compound & symmetry & case & theory & calculated widest gap near the Fermi level [eV] & calculated gap between filled and empty levels [eV] \\
\hline
rhombohedral ordered Mg$_{0.5}$Zn$_{0.5}$SnO$_{3}$ & R3, rhombohedral & gallium at the zinc position, site fraction 1/4 & mBJ & 3.062 & 0.000 \\
tetragonal ordered In$_{0.5}$Al$_{0.5}$Sb & P-4m2, tetragonal & neutral indium-on-aluminum antisite defect, biaxial ε$_{∥}$ = +1% on (001), 32 atoms/cell & PBEsol0 & 2.031 & 2.031 \\